Formula, System, Method, Mean electron effective mass [m_e]
InS (indium(II) sulfide), "two-dimensional structure, uniaxially strained by -1.2% along a shortest lattice vector", AM05, 0.24